Simulation summary

Pca2₁ ZrO$_2$ with 3.12% Mg on cation sites, compensated by vacancies on 1.56% of O sites, biaxially strained (-3%) (111) film, single Zr$_{31}$MgO$_{63}$ SQS, coherent polarization reversal by exchange of the polar and nonpolar spacer layers by r2SCAN+rVV10 → mean anion travel with respect to the cation sublattice 0.561 Å, anion effective charge Z$_{eff}$ averaged over its displacement -1.98 e
polar orthorhombic (Pca21) ZrO2 with Ga on 3.12% of the cation sites, Sc on 3.12% of the cation sites and compensating vacancies on 1.56% of the O sites, stress-free, one quasi-random Zr30GaScO63 cell, uniform polarization reversal with oxygen crossing the cation planes, through Pbcm by r2SCAN+rVV10 → mean anion travel with respect to the cation sublattice 0.725 Å, anion effective charge Z$_{eff}$ averaged over its displacement -2.01 e
polar orthorhombic (Pca21) ZrO2 with Lu on 6.25% of the cation sites and Ta on 6.25% of the cation sites, stress-free, one quasi-random Zr28Lu2Ta2O64 cell, uniform polarization reversal through the tetragonal structure by r2SCAN+rVV10 → mean anion travel with respect to the cation sublattice 0.573 Å, anion effective charge Z$_{eff}$ averaged over its displacement -1.97 e
polar orthorhombic (Pca21) Hf0.5Zr0.5O2 with La on 12.5% of the cation sites and Ta on 12.5% of the cation sites, stress-free, one quasi-random Hf12Zr12La4Ta4O64 cell, uniform polarization reversal through the tetragonal structure by r2SCAN+rVV10 (remark: the polar phase is strongly distorted) → mean anion travel with respect to the cation sublattice 0.438 Å, anion effective charge Z$_{eff}$ averaged over its displacement -1.97 e
wurtzite Al0.67Sc0.33N with In on 2.08% of the cation sites, stress-free, one quasi-random Al31Sc16InN48 cell, uniform polarization reversal through the layered hexagonal structure by r2SCAN+rVV10 → mean anion travel with respect to the cation sublattice 1.063 Å, anion effective charge Z$_{eff}$ averaged over its displacement -3.02 e
polar orthorhombic (Pca21) HfO2 with Se on 6.25% of the anion sites, Hf$_{32}$O$_{60}$Se$_4$ cell at zero stress, coherent polarization reversal along the Pbcm pathway, O ions moving across the cation planes by r2SCAN+rVV10 → mean anion travel with respect to the cation sublattice 0.525 Å, anion effective charge Z$_{eff}$ averaged over its displacement -2.07 e
polar orthorhombic ZrO$_2$ (space group 29) with a cation-site Ge fraction of 6.25%, biaxially strained (+1%) (111) film, single Zr$_{30}$Ge$_2$O$_{64}$ SQS, coherent polarization reversal by exchange of the polar and nonpolar spacer layers by r2SCAN+rVV10 → mean anion travel with respect to the cation sublattice 0.444 Å, anion effective charge Z$_{eff}$ averaged over its displacement -1.93 e
Pca2_1 HfO$_2$ with 12.5 cat.% Y filling consecutive cation layers one by one along the a axis and compensating V_O on 3.12% of O sites, unclamped Hf$_{28}$Y$_4$O$_{62}$ supercell, homogeneous polarization inversion that interconverts the polar and nonpolar layers by r2SCAN+rVV10 → mean anion travel with respect to the cation sublattice 0.495 Å, anion effective charge Z$_{eff}$ averaged over its displacement -1.96 e
AlN (wurtzite), Zn content 25% and Ti content 25% of cation sites, fully relaxed, one Al$_{24}$Zn$_{12}$Ti$_{12}$N$_{48}$ SQS, uniform switching through the layered hexagonal (P6_3/mmc) structure by r2SCAN+rVV10 → mean anion travel with respect to the cation sublattice 1.168 Å, anion effective charge Z$_{eff}$ averaged over its displacement -2.98 e
AlN (wurtzite), Ca content 16.7% and Hf content 16.7% of cation sites, fully relaxed, one Al$_{32}$Ca$_8$Hf$_8$N$_{48}$ SQS, uniform switching through the layered hexagonal (P6_3/mmc) structure by r2SCAN+rVV10 → mean anion travel with respect to the cation sublattice 1.119 Å, anion effective charge Z$_{eff}$ averaged over its displacement -3.03 e
Pca2₁ HfO$_2$ with 3.12% Mg on cation sites, compensated by vacancies on 1.56% of O sites, stress-free, single Hf$_{31}$MgO$_{63}$ special quasirandom structure, collective polarization reversal through the Pbcm intermediate with oxygen crossing the cation planes by r2SCAN+rVV10 → mean anion travel with respect to the cation sublattice 0.695 Å, anion effective charge Z$_{eff}$ averaged over its displacement -2.02 e
polar orthorhombic (Pca21) Hf0.5Zr0.5O2 with Ge on 3.12% of the cation sites and uncompensated vacancies on 1.56% of the O sites, stress-free, one quasi-random Zr16Hf15GeO63 cell, uniform polarization reversal with oxygen crossing the cation planes, through Pbcm by r2SCAN+rVV10 → mean anion travel with respect to the cation sublattice 0.716 Å, anion effective charge Z$_{eff}$ averaged over its displacement -2.05 e